Simulation summary

Formula; Case; Method; Remark; Result
Ta(NtBu)(NEt2)3 adsorbed on chlorinated rutile TiO2(110), with 2.6 terminal Cl and 2.6 bridging Cl per nm²; coverage 0.44 per nm², intact; r2SCAN+rVV10; "not checked against measurements; the gap nearly closes, so it's sensitive to the cell and method; depends on the slab's thickness"; adsorption energy E_ads (negative = exothermic) -1.53 eV
adsorbed CH2CCHC(CH2)OH on Ni–Si-terminated NiSi(010) (lattice constants ordered b < a < c); -; optB88-vdW//rev-vdW-DF2; the same calculation in rev-vdW-DF2 missed its lab check; "E_ads (negative if bound) -3.39 eV; formation energy relative to CH4(g), H2O(g) and H2(g) 4.27 eV"
HCHO adsorbed on Mo(110) already carrying 3.6 PF3 adsorbates per square nanometre; simulation cell of 1.12 nm² in the surface plane; r2SCAN+rVV10//rev-vdW-DF2; the same calculation in rev-vdW-DF2 missed its lab check on clean surfaces; "E_ads (negative if bound) -2.72 eV; ΔE_ads relative to the clean surface (positive = weaker adsorption) -0.04 eV"
SiCl2 adsorbed on bare monoclinic ZrO2(-111); coverage 0.75 per nm², intact; ωB97M-V//r2SCAN+rVV10; not checked against measurements; adsorption energy E_ads (negative = exothermic) -3.15 eV
CH3 adsorbed on Ir(111) precovered with 7.8 CO per nm²; 1.03 nm² cell; RPBE//rev-vdW-DF2; "the same calculation in rev-vdW-DF2 missed its lab check on clean surfaces; the layer rearranges into a higher form than its reference, and a lower one may exist"; "E_ads (negative if bound) -0.91 eV; ΔE_ads relative to the clean surface (positive = weaker adsorption) 0.78 eV"
MeOH adsorbed on β-Si3N4(0001) with 6.0 Si-H and 6.0 NH per nm²; non-dissociative adsorption, θ = 0.67 nm⁻²; r2SCAN+rVV10; not checked against measurements; adsorption energy E_ads (negative = exothermic) -0.50 eV
SiF4 adsorbed on GaN(0001) with NH2 on 3/4 of the top Ga atoms and NH3 on the remaining 1/4; non-dissociative adsorption, θ = 0.95 nm⁻²; r2SCAN+rVV10; "not checked against measurements; the slab has an unscreened polarization field"; adsorption energy E_ads (negative = exothermic) -0.35 eV
RhCl(PF3)2 adsorbed on Rh(211) precovered with 7.9 O per nm²; 1.78 nm² cell; RPBE//rev-vdW-DF2; "the same calculation in rev-vdW-DF2 missed its lab check on clean surfaces; the surface itself rearranges; the layer rearranges into a higher form than its reference, and a lower one may exist; it may split as it lands"; E_ads (negative if bound) -0.59 eV
MoO2Br2 on the Si-terminated (110) surface of Mo3Si precovered with 5.9 I/nm²; simulation cell of 1.35 nm² in the surface plane; r2SCAN+rVV10//rev-vdW-DF2; "the same calculation in rev-vdW-DF2 missed its lab check on clean surfaces; the layer rearranges into a higher form than its reference, and a lower one may exist"; E_ads (negative if bound) -0.90 eV
Si2H6 adsorbate on Co/Si-terminated CoSi(100) with a preadsorbed iPr-amd density of 1.3 nm⁻²; 1.56 nm² cell, iPr-amd: N,N'-diisopropylacetamidinate; rev-vdW-DF2; "this method missed its lab check on clean surfaces; it may split as it lands"; E_ads (negative if bound) -2.23 eV
SiH2Cl2 on the Si-terminated (10-12) surface of NbSi2 precovered with 6.5 Br/nm²; simulation cell of 1.53 nm² in the surface plane; r2SCAN+rVV10//rev-vdW-DF2; "the same calculation in rev-vdW-DF2 missed its lab check on clean surfaces; the surface itself rearranges; an adsorbed state may be short-lived"; E_ads (negative if bound) -0.37 eV
CH4 adsorbed at the bare (100) facet of ZrN; non-dissociative adsorption, θ = 0.73 nm⁻²; r2SCAN+rVV10; "this method missed its lab check; the program warned about an electronic state"; adsorption energy E_ads (negative = exothermic) -0.29 eV